First-principles data

Al2TaTi (I4/mmm) by r²SCAN -> N(E) within ~0.2 eV of EF 0.544 states/eV per atom, average vF 4.721 10⁵ m/s
HfZrTiN3 (I4mm), +0.75% biaxial strain in the (100) plane by GGA-PBEsol -> N(E) within ~0.2 eV of EF 0.351 states/eV per atom, strain energy per atom 1.902 meV atom⁻¹, direction-averaged in-plane stress σip (positive for tension) 3.830 GPa
RuCoMnNi (Pmmm) by GGA-PBEsol -> N(E) within ~0.2 eV of EF 1.540 states/eV per atom, average vF 2.262 10⁵ m/s, near-EF spin polarization 33.84 %, maximum local spin moment 2.465 μB
Nb3TaN4 (P-6m2), under uniaxial strain of +1.5% in the [0001] direction, other dimensions fixed by GGA-PBEsol -> N(E) within ~0.2 eV of EF 0.081 states/eV per atom, strain energy per atom 5.626 meV atom⁻¹, uniaxial stress (tension positive) 11.80 GPa
HfCu (Pm-3m) by GGA-PBEsol (remark: doubtful) -> N(E) within ~0.2 eV of EF 1.282 states/eV per atom
BiWI (P-6m2) by r²SCAN -> N(E) within ~0.2 eV of EF 0.927 states/eV per atom
HfVSe4 (P2/m) by PBE+D3(BJ) (remark: doubtful: the average over energy may be far from the value at the Fermi level itself, and can even change the other way) -> N(E) within ~0.2 eV of EF 0.454 states/eV per atom
Re2AgGa (P4/mmm) by r2SCAN+rVV10 -> N(E) within ~0.2 eV of EF 0.847 states/eV per atom, average vF 4.560 10⁵ m/s